{"formula": "monoclinic NaZnI3", "sg": "C2/m", "xc": "r2SCAN+rVV10", "mean distance from the Na site to its 3 nearest neighbours [Å]": 3.254}